Computed values

Cs$_2$LaTh$_5$O$_{11}$N (space group Pm, monoclinic) by hybrid DFT (HSE06) -> mean atomic volume 17 Å3/atom